Computed values

Crystal	System	Method	Remark	Result
HfMgO₃/4H-SiC gate stack	-	dielectric-dependent PBE0	a learned potential made the glass	calculated forbidden gap width of the dielectric 6.166 eV
crystalline TiWC2 on amorphous ZrO2 with 2 O/nm² between them	-	r2SCAN meta-GGA	a learned potential made the glass	vacuum WF of the gate electrode with the dielectric removed 5.147 eV; unrelaxed work of separation 2.766 J/m2
Mg0.0625Zn0.9375Se/GaSb0.0625As0.9375 heterojunction on GaSb0.0625As0.9375(110)	-	HSE06 + SOC	this method failed a lab check: barrier for electrons	band offset CBM(GaAs₀.₉₃₇₅Sb₀.₀₆₂₅) − CBM(Zn₀.₉₃₇₅Mg₀.₀₆₂₅Se) -0.116 eV
rocksaline MgMoN₂(101̄2)/monoclinic Al₂O₃(100) interface	-	r2SCAN+rVV10	-	interface separation energy 0.91 J/m2; closest atomic contact across the interface 1.95 Å; interfacial dipole energy -0.12 eV
Cl on an interstitial site at the C54-TiSi₂(311)/Si(111) interface	1.3×10¹⁴ atoms/cm²	r2SCAN meta-GGA	another sort of site lies lower; an idealized interface; this method failed its lab check	Schottky barrier height for electrons 0.29 eV; φB,p 0.49 eV
P-4m2 AlInAs2(001) [zincblende (100)] on C2/m Ga2O3(100)	-	r2SCAN+rVV10	-	interface separation energy 0.62 J/m2; closest atomic contact across the interface 2.26 Å; interfacial dipole energy 0.14 eV
hexagonal NbN(101̄1)/hexagonal MoS₂(0001) interface	-	r2SCAN+rVV10	-	closest atomic contact across the interface 2.46 Å; interfacial dipole energy -1.26 eV
Fm-3m Co2MnSi(110) on P63/mmc LiO(11-20)	-	r2SCAN+rVV10 with HSE06 band edges	this method failed a lab check: a barrier's change between two metals on one substrate	n-type Schottky barrier height 1.35 eV; p-type Schottky barrier height 3.02 eV
MoNi₃ on top of GaP(001)	-	r2SCAN meta-GGA	-	areal energy density of the interface 0.40 J/m2
fluorite CaF₂(111)/rhombohedral Al₆Ge₅(112̄0) interface	-	r2SCAN+rVV10	-	interface separation energy 0.61 J/m2; closest atomic contact across the interface 1.78 Å; interfacial dipole energy -1.51 eV
cubic CsHgF₃(100)/cubic MgS(100) interface	-	r2SCAN+rVV10	-	interface separation energy 1.53 J/m2; closest atomic contact across the interface 1.89 Å; interfacial dipole energy -0.40 eV
Ga(010) coating on lithium niobate-structured LiNbO₃(112̄0)	-	r2SCAN+rVV10	-	interfacial distance 1.69 Å
monoclinic Ni₃Sn₄(001)/TaN(101̄0) (P6̄m2) interface	-	r2SCAN+rVV10	-	interface separation energy 1.97 J/m2; closest atomic contact across the interface 1.93 Å; contact potential difference V_CPD -1.03 eV
P4/mmm FePt(101) on P42/mnm IrO2(101)	-	r2SCAN+rVV10	-	interface separation energy 3.09 J/m2; closest atomic contact across the interface 1.85 Å; contact potential difference V_CPD -0.57 eV
tetragonal TeO₂(101)/cubic ZrN(100) interface	-	r2SCAN+rVV10	this method missed its lab check	bulk static dielectric constant of the film material along the film normal 21.9; electronic contribution to the film material's bulk dielectric constant along the normal 5.22
orthorhombic ZrSi(010)/orthorhombic CaZrO₃(100) interface	-	r2SCAN+rVV10 with HSE06 band edges	this method failed a lab check: a barrier's change between two metals on one substrate	n-type Schottky barrier height 1.25 eV; p-type Schottky barrier height 4.39 eV